{"compound": "CoFe3MnNi", "space_group": "P4mm, #99", "method": "rMS-RPBEl", "magnetic moment per atom [μB/atom]": 1.9}